Computed values

Formula	Space group	Theory	Shear modulus [GPa]	Young's modulus [GPa]
ScMo2C2H	Immm	DFT (PBEsol)	136	338